Simulation summary

We ran r2SCAN+D3(BJ) on Sr4SeS3 (space group Pm-3m) and found that its E_form is -2.51 eV/atom.